DFT results

CoZr2Si2 (C2/m) (ε = -3% along [100], all other strain components zero) was studied in PBEsol (remark: without LO-TO splitting), where its highest-frequency Γ mode without LO–TO splitting equals 444 1/cm.

Within PET-OMat-S (machine-learned potential), AlInSb2 (P3m1) ((0001) in-plane biaxial strain of -0.75%) is found to have an E(ε) − E(0) of 1.087 meV atom⁻¹ and a mean in-plane normal stress in the tension-positive convention of -0.711 GPa.

Within r2SCAN, PbCa3Se4 (Pmmm) is found to have an average volume per atom of 27.1 Å3/atom.

RhAg2CsF6 (R-3) was studied in PBEsol, where its Voigt–Reuss–Hill shear modulus equals 10.38 GPa, its E_VRH equals 28.70 GPa, its C11 equals 67.93 GPa, its C12 equals 48.73 GPa and its C13 equals 30.74 GPa.